Computed values

We ran CCSD(T)//ωB97X-D3(BJ) on the gas-phase dissociative ionization e⁻ + SnCl3(NMe2) → SnCl3 + NMe2⁺ (rearranged) + 2 e⁻ (remark: not checked against measurements) and found that its thermochemical threshold Eth(0 K) is 8.38 eV.